We ran CHGNet 0.3.0 (machine-learned potential) on cubic ordered In0.75Ga0.25Sb (P-43m) and found that its cell volume per atom is 34.9 Å3/atom.
We ran B3LYP on monoclinic HfSn3S7Se (Pm) (under uniaxial strain of -1% in the [100] direction) (remark: doubtful: the step to a band edge, which was taken from another method's bands, may not hold here) and found that its computed band gap is 1.02 eV.
When rhombohedral BiSbSe3 (R3m) is calculated with PET-MAD-S 1.6+D3(BJ) (machine-learned potential), the cell volume per atom is 27.9 Å3/atom.
We ran r2SCAN on CsTlPtCl3Br3 (R3m) and found that its formation energy per atom is -1.17 eV/atom.
When a freestanding sheet of TiSn2S6 (biaxial in-plane strain ε = +2.25%) is calculated with HSE06, the electron affinity is 5.72 eV.
When orthorhombic SnGe2SiO8 (Pmmm) is calculated with r2SCAN, the electron effective mass is 0.28 m_0.
When cubic LiLu4AlS8 (F-43m) is calculated with PBE, the electron effective mass is 0.41 m_0.
We ran PET-MAD-S 1.6 (machine-learned potential) on monoclinic GaSb3Se2Te4 (Cm) and found that its cell volume per atom is 30.8 Å3/atom.
We ran PBE on ringwoodite (magnesium orthosilicate) ((001) in-plane biaxial strain of -3%) (remark: doubtful) and found that its hole effective mass (harmonic mean over directions) is 4.180 m_0.
We ran r2SCAN on trigonal Ta2Nb5VN8 (P3m1) (external pressure of 3 GPa) and found that its cell volume per atom is 12.6 Å3/atom.
When trigonal ordered In0.5Al0.5N (P3m1) is calculated with PBEsol, the VRH shear modulus G is 76.03 GPa, the VRH Young's modulus is 197.3 GPa, the second-order elastic constant C11 is 264.0 GPa, the second-order elastic constant C12 is 109.5 GPa and the second-order elastic constant C13 is 96.13 GPa.
We ran PBE on monoclinic W2SnMoSe4Te4 (Cm) ((100) in-plane biaxial strain of +1%) and found that its D(E) averaged from about 0.4 eV below to about 0.4 eV above EF is 0.244 states/eV per atom.